(1 0 0)-oriented orthorhombic hafnium titanate surface (Pmn2_1), 3.9 Å film / DFT-PBE (remark: doubtful: it includes the strain energy of another functional's geometry) / surface energy: 0.5 J/m²
LaBiOSe2 (P4/nmm), (101) surface, 7.9 Å film / DFT-r2SCAN (remark: doubtful: it includes the strain energy of another functional's geometry) / surface energy: 0.6 J/m²
(11-20)-oriented rhombohedral GaTaC2 surface (R3m), 6.9 Å film / DFT-PBE / surface energy: 1.9 J/m²
(11-20)-oriented rhombohedral LaLuCO surface (R3m), 7.1 Å film / MACE-MPA-0 (machine-learned potential) / surface energy: 1.2 J/m²
(1 0 0)-oriented alpha-NbPd3 surface, 7.8 Å film / PET-MAD-S 1.6 (machine-learned potential) / surface energy: 2.1 J/m²
(0 1 0)-oriented orthorhombic PtPdSi2 surface (Pmn2_1), 11.1 Å film / vdW-DF / surface energy: 1.4 J/m²
HfZrN2 (P-6m2), (11-20) surface, 7.8 Å film / DFT (LDA) / surface energy: 3.1 J/m²
(0 1 0)-oriented monoclinic KO3Cl surface, 8.4 Å film / revTPSS (remark: doubtful: it includes the strain energy of another functional's geometry) / surface energy: 0.2 J/m²
(1 0 0)-oriented orthorhombic WIrO4 surface (Cmmm), 6.6 Å film / DFT-r2SCAN (remark: doubtful: it includes the strain energy of another functional's geometry) / surface energy: 1.7 J/m²
(1 0 0)-oriented orthorhombic RuAsN surface (Pmn2_1), 8.5 Å film / MACE-MPA-0 (machine-learned potential) / surface energy: 0.6 J/m²
(11-20)-oriented rhombohedral Ga2TeSe surface (R-3m), 7.9 Å film / DFT-PBEsol / surface energy: 0.4 J/m²
(10-10)-oriented NiAs-type nickel bismuthide surface, 3.6 Å film / DFT-r2SCAN (remark: doubtful: it includes the strain energy of another functional's geometry) / surface energy: 0.7 J/m²
(0 0 1)-oriented orthorhombic AuGa surface (Pnma), 6.3 Å film / PBEsol+D3 (remark: doubtful: it includes the strain energy of another functional's geometry) / surface energy: 1.4 J/m²
quartz (silica) (P3_221), (0001) face, 5.5 Å film / DFT-PBE / surface energy: 2.2 J/m² [experiment: SiO2 (quartz, P3121): mean surface energy = 0.78 J/m² (powder)]
NbNiAl2 (I-4m2), (100) surface, 5.7 Å film / DFT-r2SCAN (remark: doubtful: it includes the strain energy of another functional's geometry) / surface energy: 2.0 J/m²
(11-20)-oriented hexagonal TaPbSe2 surface (P-6m2), 7.0 Å film / PET-OMAD-S (machine-learned potential) / surface energy: 0.9 J/m²
(0001)-oriented alpha-zirconium surface, 10.2 Å film / DFT-PBEsol / surface energy: 1.8 J/m² [experiment: Zr (α (hcp), P63/mmc): mean surface energy = 1.9 J/m²]
(0 1 0)-oriented orthorhombic titanium monosilicide surface (Cmmm), 8.3 Å film / MACE-MPA-0 (machine-learned potential) / surface energy: 1.2 J/m²
NiAgIn4 (I422), (100) surface, 6.7 Å film / MACE-MPA-0 (machine-learned potential) / surface energy: 0.5 J/m²
(0 1 0)-oriented orthorhombic Ga2AlP3 surface (Imm2), 17.5 Å film / DFT-PBE / surface energy: 0.7 J/m²
(11-20)-oriented rhombohedral calcium nitride chloride surface (R-3m), 9.0 Å film / DFT-PBE (remark: doubtful: it includes the strain energy of another functional's geometry) / surface energy: 1.1 J/m²
InGaO3 (R-3), (0001) surface, 19.1 Å film / DFT-PBE / surface energy: 1.0 J/m²
HfO2 (Pca21), (100) surface, 10.4 Å film / AM05 (remark: doubtful: it includes the strain energy of another functional's geometry) / surface energy: 1.5 J/m²
CsK3Cl4 (R-3m), (11-20) surface, 9.2 Å film / WC (remark: doubtful: it includes the strain energy of another functional's geometry) / surface energy: 0.3 J/m²
PdNi2 (C2/c), (001) surface, 6.3 Å film / PET-OMat-S (machine-learned potential) / surface energy: 1.7 J/m²
(11-20)-oriented rhombohedral MgSnSTe surface (R3m), 18.3 Å film / DFT-PBE (remark: doubtful: it includes the strain energy of another functional's geometry) / surface energy: 0.3 J/m²
(1 1 0)-oriented monoclinic zirconium titanate surface (C2/m), 3.7 Å film / r2SCAN+D3(BJ) (remark: doubtful: it includes the strain energy of another functional's geometry) / surface energy: 0.9 J/m²
CoAl4 (I4/m), (001) surface, 3.8 Å film / PET-OMat-S (machine-learned potential) / surface energy: 0.9 J/m²
(1 1 0)-oriented tetragonal Pb4TeSSe2 surface (P4mm), 12.3 Å film / DFT-PBEsol / surface energy: 0.2 J/m²
(1 1 0)-oriented HP3-silicon disulfide surface, 9.5 Å film / DFT (LDA) / surface energy: 0.8 J/m²
(0001)-oriented omega-phase titanium surface, 12.1 Å film / PET-MAD-S 1.6 (machine-learned potential) / surface energy: 2.2 J/m² [experiment: Ti (phase not stated): mean surface energy = 1.69 J/m² (solid-vapor, at the melting point)]
MoFe2B4 (Immm), (001) surface, 12.5 Å film / DFT-PBEsol / surface energy: 2.7 J/m²